Computed values

Compound & Space group & System & Theory & Remark & Top optical phonon [cm⁻¹] \\
\hline
silver iron sulfide & #82 & - & HSE06 hybrid DFT & without LO-TO splitting & 360 \\
CdSn$_4$Se$_5$ & #87 & - & DFT (PBEsol) & without LO-TO splitting & 137 \\
In5Ga2Sb7 & R3m & - & DFT (PBEsol) & without LO-TO splitting & 210 \\
Cd5Hg2S6Se & Imm2 & +2% uniaxial strain along [100], other dimensions held & Stillinger-Weber (force field) & without LO-TO splitting & 375 \\
Cd$_5$SSe$_3$Te & #160 & - & r2SCAN meta-GGA & without LO-TO splitting & 275 \\
CsKH$_2$Cl$_4$ & #97 & - & DFT-LDA & without LO-TO splitting & 1190 \\
CdAt2 & R-3m & - & optB88-vdW & without LO-TO splitting & 118 \\
C15 TaCr$_2$ & - & -1% uniaxial strain along [111] & r2SCAN meta-GGA & without LO-TO splitting & 419 \\
CoMgSb & #216 & - & HISS & without LO-TO splitting & 269 \\
Zr2Pt2Se7Te & P3m1 & +1% uniaxial strain along [1-100] & r2SCAN+D3(BJ) & without LO-TO splitting & 261 \\
Ti2CuGe & P4/mmm & +1% biaxial strain in the (001) plane, other dimensions held & PET-OMat-S (machine-learned potential) & without LO-TO splitting & 301 \\
CaPdSi & #129 & - & MACE-MPA-0 (machine-learned potential) & without LO-TO splitting & 252 \\
SnGeSi & #12 & -0.8% biaxial strain in the (100) plane & r2SCAN meta-GGA & without LO-TO splitting & 437 \\
TiNH & F-43m & on the lattice of ZrNH & SevenNet-0 (machine-learned potential) & without LO-TO splitting & 602 \\
SrZn2AlSi & Imm2 & - & DFT (PBEsol) & without LO-TO splitting & 339 \\
MnPdCuGe2 & I-4m2 & - & HSE03 & without LO-TO splitting & 304 \\